1. Nb₁₆MoRh₁₅ [I4/mmm]: PBEsol mean density of states in a window of roughly ±0.4 eV centred on E_F 0.887 states/eV per atom